First-principles data

α-quartz SiO2(0001) with 9.7 geminal silanols per nm², band of the bend of OH bonded to Si (mixed with the antisymmetric Si-O stretch of OH bonded to Si; motion of the slab's own bonds; the lower in wavenumber of 2 such; 5 modes per cell), 1.4 nm² cell | DFT (PBEsol) (remark: not checked against measurements; rough, from few k-points) | infrared intensity per cell, sum of the two in-plane polarizations: 530 km/mol
otherwise H-covered Si(110), band of the Si-H stretch of SiH bonded to Ge (one mode per cell) at the reacting site after the step SiH2Cl* → SiH* + HCl(g) (at two bonded surface atoms (Ge-SiH2Cl and Ge-H)), 1.3 nm² cell | rev-vdW-DF2 (remark: not checked against measurements; the product may have lower forms) | IR intensity per cell with the field normal to the surface: 6.3 km/mol